First-principles data

r2SCAN+D3(BJ) run on face-centered cubic gold (111), film thickness 14.2 Å (remark: doubtful: it includes the strain energy of another functional's geometry) finished: surface energy = 1.3 J/m² [measured: Au (Fm-3m): mean surface energy 1.4 J/m² (solid-vapor)]
DFT (PBE) run on w-indium mononitride (11-20), film thickness 9.0 Å finished: surface energy = 1.3 J/m²
PET-OMat-S (machine-learned potential) run on indium monoantimonide (001) in Pa-3, film thickness 11.9 Å finished: surface energy = 0.3 J/m²
DFT-LDA run on NiTiGe2 (010) in Pmn2_1, film thickness 11.5 Å (remark: doubtful: it includes the strain energy of another functional's geometry) finished: surface energy = 1.4 J/m²